{"formula": "1L-WS2 channel with an amorphous Al2Hf2O7 dielectric", "xc": "r2SCAN with hybrid band edges", "remark": "a learned potential made the glass; this method failed its lab check", "conduction band offset of the insulator with respect to the semiconductor [eV]": 1.974, "valence band offset of the semiconductor with respect to the insulator [eV]": 2.578}
{"formula": "YRh2 on top of Ge(111)", "xc": "r2SCAN", "interface energy [J/m²]": -0.03}
{"formula": "CuSe2 on top of GaN(000-1)", "xc": "r2SCAN with HSE06 band edges", "remark": "this method failed its lab check", "barrier height ΦBn [eV]": 2.15, "barrier height ΦBp [eV]": 1.01}
{"formula": "P4_2/mnm MgH2(100) deposited on Fm-3m PbS(100)", "xc": "r2SCAN+rVV10 with HSE06 band edges", "valence band offset of the film with respect to the substrate [eV]": -2.30}
{"formula": "Eu on top of Cd2SeTe(001)", "xc": "r2SCAN with HSE06 band edges", "remark": "this method failed a lab check: a barrier's change between two contacts on one III–V crystal; this method failed a lab check: a barrier's change between two nitrides or other such compounds on Si or Ge", "barrier height ΦBn [eV]": -0.53, "barrier height ΦBp [eV]": 1.63}
{"formula": "Fm-3m CoSi2(110) on top of Fm-3m MnSe(100)", "xc": "r2SCAN+rVV10", "remark": "this method failed a lab check: work of separation", "work of separation (WoS) [J/m²]": 1.18}
{"formula": "P2_1/m MoTe2(001) on top of P3_121 Se(10-10)", "xc": "r2SCAN+rVV10", "shortest interfacial contact distance [Å]": 3.49, "interface dipole barrier [eV]": -0.07}
{"formula": "Ge channel with an amorphous Be0.6Hf0.4O1.4 dielectric", "xc": "r2SCAN with hybrid band edges", "remark": "a learned potential made the glass; this method failed its lab check", "conduction band offset of the insulator with respect to the semiconductor [eV]": 3.262, "valence band offset of the semiconductor with respect to the insulator [eV]": 3.072}
{"formula": "I-42d CuAlTe2(001) deposited on F-43m CdSe(100), lattice match 2", "xc": "r2SCAN+rVV10 with dielectric-dependent hybrid r2SCAN band edges", "remark": "not checked against measurements", "valence band offset of the film with respect to the substrate [eV]": 1.25, "conduction band offset of the film with respect to the substrate [eV]": 1.73}
{"formula": "P6_422 TaSi2(0001)/C2/c Y2SiO5(11-1) interface", "xc": "r2SCAN+rVV10 with HSE06 band edges", "remark": "this method failed a lab check: a barrier's change between two metals on one substrate", "barrier height ΦBn [eV]": 1.92, "barrier height ΦBp [eV]": 4.64}
{"formula": "Fd-3m NdMg2(111)/Pnma GdAlO3(110) interface", "xc": "r2SCAN+rVV10 with HSE06 band edges", "remark": "this method failed a lab check: a barrier's change between two metals on one substrate; 4f levels left out", "barrier height ΦBn [eV]": 2.45, "barrier height ΦBp [eV]": 4.39}
{"formula": "Fd-3m ScNi2(100) on top of R-3m ScAlCO(01-12)", "xc": "r2SCAN+rVV10", "remark": "this method failed a lab check: work of separation", "work of separation (WoS) [J/m²]": 2.34}
{"formula": "P6/mmm CoSn(10-10) on Cmc21 Ca3Ti2O7(100)", "xc": "r2SCAN+rVV10", "remark": "this method failed a lab check: work of separation", "work of separation (WoS) [J/m²]": 1.01}
{"formula": "P-3m1 Sb2Te(0001) on top of Pnma Ni2Si(101)", "xc": "r2SCAN+rVV10", "work of separation (WoS) [J/m²]": 1.46, "shortest interfacial contact distance [Å]": 2.45, "Φ(film) − Φ(substrate) [eV]": -0.79}
{"formula": "GaN channel with an amorphous Hf0.7Ta0.3O2.15 dielectric", "xc": "dielectric-dependent PBE0", "remark": "a learned potential made the glass", "calculated band-gap energy of the gate insulator [eV]": 5.755}
{"formula": "W5Si3 on GaN(10-10)", "xc": "r2SCAN with HSE06 band edges", "remark": "this method failed its lab check", "barrier height ΦBn [eV]": 0.67, "barrier height ΦBp [eV]": 2.49}
{"formula": "P4/nmm NdOBr(001) on P3121 Se(10-10)", "xc": "r2SCAN+rVV10 with HSE06 band edges", "remark": "4f levels left out", "valence band offset of the film with respect to the substrate [eV]": -2.29, "conduction band offset of the film with respect to the substrate [eV]": 1.63}
{"formula": "GdB6 on top of InAlAs2(001)", "xc": "r2SCAN with HSE06 band edges", "remark": "this method failed its lab check; 4f levels left out", "barrier height ΦBn [eV]": 0.14, "barrier height ΦBp [eV]": 1.22}
{"formula": "I-42d CuInSe2(103) deposited on I-42d AgAlSe2(103), lattice match 2", "xc": "HSE06", "remark": "not checked against measurements", "valence band offset of the film with respect to the substrate [eV]": 0.69, "conduction band offset of the film with respect to the substrate [eV]": -0.89}
{"formula": "Pnma CuSbS2(001) deposited on C2/c Lu2SiO5(20-1)", "xc": "r2SCAN+rVV10 with HSE06 band edges", "valence band offset of the film with respect to the substrate [eV]": 2.83, "conduction band offset of the film with respect to the substrate [eV]": -2.05}
{"formula": "Cmc2_1 BaZnF4(010) on top of Pnma SrHfO3(001)", "xc": "r2SCAN+rVV10", "work of separation (WoS) [J/m²]": 1.44, "shortest interfacial contact distance [Å]": 1.88, "interface dipole barrier [eV]": -0.33}
{"formula": "PbZr0.25Hf0.75O3/Sr0.5Pb0.5SnO3 heterojunction (substrate: PbZr0.5Hf0.5O3(001))", "xc": "a dielectric-dependent hybrid with spin–orbit coupling", "valence band offset of the first layer with respect to the second layer [eV]": 0.358, "calculated band gap Eg of the first layer [eV]": 3.446, "calculated band gap Eg of the second layer [eV]": 3.132}
{"formula": "4H-SiC channel with an amorphous Ta0.7Y0.3O2.2 dielectric", "xc": "r2SCAN with hybrid band edges", "remark": "a learned potential made the glass", "valence band offset of the semiconductor with respect to the insulator [eV]": 2.399}
{"formula": "Os(0001) on PbWO4(101) (scheelite structure)", "xc": "r2SCAN+rVV10", "interface spacing [Å]": 2.09}